Calculated properties

RPBE on r2SCAN geometries gives Zn migration by the interstitial mechanism in NiSi2 in Fm-3m (remark: not checked against measurements) an Em (3D) of 1.03 eV and a solution energy at the highest saddle point, relative to bulk Zn of 4.23 eV.
PBEsol on r2SCAN geometries predicts that In diffusing by the vacancy mechanism in zirconium disilicide in Cmcm, no. 63 (on Si's site, paired with a vacancy of Si, axes c < a < b) (remark: not checked against measurements; activation energies built on it missed their lab check) has a migration barrier within the (010) plane of 1.00 eV, an upper limit on the migration energy for diffusion in all three dimensions of 2.32 eV and an E_saddle,max (solute hops) − E_min (solute–vacancy pair) of 0.53 eV.
optB86b-vdW on r2SCAN geometries gives In migration by the interstitial mechanism in ZrB2 in P6/mmm (remark: not checked against measurements; a lower path may be missing) a migration barrier within the (001) plane of 4.08 eV.
DFT (r2SCAN) predicts that Cr_i migration in molybdenum hemicarbide in Pbcn, no. 60 (axes a < c < b) (remark: not checked against measurements) has a migration barrier Em (∥ [001]) of 0.87 eV, an Em (3D) of 1.22 eV and a solution energy at the highest saddle point, relative to bulk Cr of 5.35 eV.
DFT-PBEsol predicts that diffusion of the pair of substitutional Mo and a vacancy on Ni sites along the Σ5 (310)[001] symmetric tilt grain boundary in CsCl-type NiAl (remark: not checked against measurements; a lower path may exist) has a ΔEm ([001]) of 2.26 eV.
RPBE gives He_i migration in WC-type tantalum(III) nitride (path: the lowest for long-range travel along one line) (remark: not checked against measurements) an activation barrier for hopping of 1.17 eV, a volume of migration, defined as +∂Em/∂p of 0.3 Å^3, a biaxial strain sensitivity of the activation energy for migration, (001) plane, tension positive of -59 meV/% and a strain derivative of the migration barrier for uniaxial stress along [100] (tensile strain positive) of -21 meV/%.
DFT (r2SCAN) predicts that Li diffusing by the vacancy mechanism in ruthenium monosilicide in Pm-3m, no. 221 (on Ru's site, paired with a vacancy of Ru) (remark: not checked against measurements; an upper bound; sensitive to the numerical settings; activation energies built on it missed their lab check) has an Em (3D) of 3.99 eV and an E_saddle,max (solute hops) − E_min (solute–vacancy pair) of 1.76 eV.
PBEsol on r2SCAN geometries gives Fe_i migration in tantalum diboride in P6/mmm, no. 191 (remark: not checked against measurements) a migration barrier within the (001) plane of 2.78 eV, an upper limit on the migration energy for diffusion in all three dimensions of 3.13 eV, a solution energy at the highest saddle point, relative to bulk Fe of 7.21 eV, an energy of the true interstitial relative to the lowest-energy configuration, in which it occupies a host site of 2.64 eV and an interstitial migration energy Em along a path that never takes a substitutional site of 0.14 eV.
DFT (r2SCAN) gives Y migration by the vacancy mechanism in VN in P-6m2 (on V's site, paired with a vacancy of V) (remark: not checked against measurements; a structure wasn't relaxed in its final electronic state; activation energies built on it missed their lab check) a migration barrier within the (001) plane of 2.81 eV, an upper limit on the migration energy for diffusion in all three dimensions of 3.30 eV and an E_saddle,max (solute hops) − E_min (solute–vacancy pair) of 1.02 eV.
DFT (r2SCAN) gives diffusion of the interstitial B along the (103)[010] symmetric tilt grain boundary in C11b WSi2 (remark: not checked against measurements) a ΔEm ([010]) of 2.95 eV, a ΔEm ([-301]) of 3.21 eV, a lowest-direction migration energy relative to bulk of 1.23 eV and a migration barrier in the easiest direction minus the bulk's, plus the segregation energy of -0.20 eV.
DFT (r2SCAN) predicts that Fe_i migration in cobalt disilicide in Fm-3m, no. 225 (remark: not checked against measurements) has an Em (3D) of 2.80 eV and a solution energy at the highest saddle point, relative to bulk Fe of 2.50 eV.
DFT (r2SCAN) predicts that La migration by the vacancy mechanism in AuAl2 in Fm-3m (on Al's site, paired with a vacancy of Al) (remark: not checked against measurements; an upper bound; activation energies built on it missed their lab check) has an Em (3D) of 1.45 eV.
RPBE on r2SCAN geometries gives Nb migration by the vacancy mechanism in MoN in Pnma (on Mo's site, paired with a vacancy of Mo, axes b < c < a) (remark: not checked against measurements; the perfect host can distort, which makes this less sure; activation energies built on it missed their lab check) a migration barrier Em (∥ [010]) of 2.89 eV, an upper limit on the migration energy for diffusion in all three dimensions of 2.89 eV and an E_saddle,max (solute hops) − E_min (solute–vacancy pair) of 2.48 eV.
RPBE on r2SCAN geometries gives La migration by the vacancy mechanism in W2C in P-31m (on W's site, paired with a vacancy of W) (remark: not checked against measurements; activation energies built on it missed their lab check) a migration barrier within the (001) plane of 4.16 eV, an upper limit on the migration energy for diffusion in all three dimensions of 4.42 eV and an E_saddle,max (solute hops) − E_min (solute–vacancy pair) of 3.98 eV.
DFT-PBEsol gives Pd_i migration in zinc blende indium monophosphide in F-43m, no. 216 (path: the lowest for long-range travel, charge 0) an activation barrier for hopping of 0.59 eV.
RPBE on r2SCAN geometries gives Cd migration by the vacancy mechanism in Hf in P63/mmc (on Hf's site, paired with a vacancy of Hf) (remark: not checked against measurements) a migration barrier within the (001) plane of 0.88 eV, an upper limit on the migration energy for diffusion in all three dimensions of 1.04 eV, an E_saddle,max (solute hops) − E_min (solute–vacancy pair) of 0.88 eV and an impurity–vacancy binding energy (positive if attractive) of 0.10 eV.
DFT (r2SCAN) gives Re diffusing by the vacancy mechanism in divanadium nitride in P-31m, no. 162 (on V's site, paired with a vacancy of V) (remark: not checked against measurements; activation energies built on it missed their lab check) a migration barrier within the (001) plane of 3.41 eV, an upper limit on the migration energy for diffusion in all three dimensions of 3.45 eV and an E_saddle,max (solute hops) − E_min (solute–vacancy pair) of 3.41 eV.
DFT (r2SCAN) gives diffusion of the pair of substitutional W and a vacancy on Al sites along the (211) twin boundary in θ-CuAl2 (remark: not checked against measurements; a lower path may exist) a ΔEm ([01-1]) of 1.60 eV, an in-plane diffusion barrier normal to [01-1] of 1.60 eV, a lowest-direction migration energy relative to bulk of 0.29 eV and a migration barrier in the easiest direction minus the bulk's, plus the segregation energy of -0.62 eV.
RPBE on r2SCAN geometries gives interstitial vanadium diffusion in ditantalum carbide in P-3m1, no. 164 (remark: not checked against measurements) a migration barrier within the (001) plane of 2.77 eV, an upper limit on the migration energy for diffusion in all three dimensions of 4.06 eV and a solution energy at the highest saddle point, relative to bulk V of 8.26 eV.
DFT (r2SCAN) gives Ga_i migration in tantalum heminitride in P-31m, no. 162 (remark: not checked against measurements) a migration barrier within the (001) plane of 1.75 eV, an Em (3D) of 3.04 eV, a solution energy at the highest saddle point, relative to bulk Ga of 7.21 eV, an energy of the true interstitial relative to the lowest-energy configuration, in which it occupies a host site of 0.35 eV and an interstitial migration energy Em along a path that never takes a substitutional site of 1.41 eV.
PBEsol on r2SCAN geometries predicts that In diffusing by the vacancy mechanism in titanium monosilicide in Pnma, no. 62 (on Si's site, paired with a vacancy of Si, axes b < c < a) (remark: not checked against measurements; activation energies built on it missed their lab check) has a migration barrier Em (∥ [100]) of 3.25 eV, an upper limit on the migration energy for diffusion in all three dimensions of 3.54 eV and an E_saddle,max (solute hops) − E_min (solute–vacancy pair) of 2.69 eV.
DFT-PBEsol predicts that diffusion of the interstitial C along the coincidence interface of tetragonal MoSi2(110) with N-terminated TiN(111) (matched at 4:9 surface cells, rotated by 0.1°, TiN strained by 0.9% and 0.6%) (remark: the same calculation in r2SCAN missed its lab check; an idealized interface; some host atoms leave their sites in the lowest form) has a ΔEm ([-111]) of 1.97 eV, an in-plane diffusion barrier normal to [-111] of 1.97 eV, a lowest-direction migration energy relative to bulk of 1.57 eV and a migration barrier in the easiest direction minus the bulk's, plus the segregation energy of -1.58 eV.
PBEsol on r2SCAN geometries predicts that Fe diffusing by the vacancy mechanism in ScAl in Pm-3m, no. 221 (on Al's site, paired with a vacancy of Al) (remark: not checked against measurements; the whole cell distorts, so it may depend on the cell's size; an upper bound; activation energies built on it missed their lab check) has an Em (3D) of 2.75 eV and an E_saddle,max (solute hops) − E_min (solute–vacancy pair) of 2.21 eV.
DFT (r2SCAN) gives Ag migration by the vacancy mechanism in V2AlC in P63/mmc (on Al's site, paired with a vacancy of Al) (remark: not checked against measurements; activation energies built on it missed their lab check) a migration barrier within the (001) plane of 0.82 eV and an E_saddle,max (solute hops) − E_min (solute–vacancy pair) of 0.74 eV.
hybrid DFT (HSE06) predicts that diffusion of the In_Al-V_Al complex in zinc blende aluminium arsenide in F-43m, no. 216 (path: the lowest for long-range travel, charge -3) (remark: not checked against measurements) has an activation barrier for hopping of 1.94 eV.
PBEsol on r2SCAN geometries predicts that Re diffusing by the vacancy mechanism in niobium(III) nitride in P-6m2, no. 187 (on Nb's site, paired with a vacancy of Nb) (remark: not checked against measurements; activation energies built on it missed their lab check) has a migration barrier Em (∥ [001]) of 3.19 eV, an upper limit on the migration energy for diffusion in all three dimensions of 3.44 eV and an E_saddle,max (solute hops) − E_min (solute–vacancy pair) of 1.48 eV.
DFT (r2SCAN) predicts that Rh_i migration in TiAlN2 in I4_1/amd, no. 141 (an ordered alloy) (remark: not checked against measurements) has a migration barrier Em (∥ [100]) of 1.82 eV, an Em (3D) of 2.07 eV and a solution energy at the highest saddle point, relative to bulk Rh of 10.16 eV.
PBEsol on r2SCAN geometries gives K diffusing by the vacancy mechanism in molybdenum monocarbide in P-6m2, no. 187 (on Mo's site, paired with a vacancy of Mo) (remark: not checked against measurements; activation energies built on it missed their lab check) an Em (3D) of 4.83 eV and an E_saddle,max (solute hops) − E_min (solute–vacancy pair) of 4.83 eV.
RPBE gives He_i migration in bcc elemental tantalum (path: the lowest for long-range travel) an activation barrier for hopping of 0.08 eV.
RPBE gives diffusion of the pair of substitutional S and a vacancy on Al sites in bulk Al3Sc (remark: the same calculation in r2SCAN missed its lab check) a barrier to migration of 1.23 eV.
RPBE predicts that F_i migration along the (011) twin boundary of C54-phase TiSi2 (with a the shortest axis and c the longest) (remark: not checked against measurements) has a ΔEm ([100]) of 1.22 eV and a ΔEm ([01-1]) of 1.10 eV.
RPBE on r2SCAN geometries predicts that Zn diffusing by the vacancy mechanism in niobium trialuminide in I4/mmm, no. 139 (on Al's site, paired with a vacancy of Al) (remark: not checked against measurements; activation energies built on it missed their lab check) has a migration barrier within the (001) plane of 1.03 eV, an upper limit on the migration energy for diffusion in all three dimensions of 1.22 eV and an E_saddle,max (solute hops) − E_min (solute–vacancy pair) of 1.03 eV.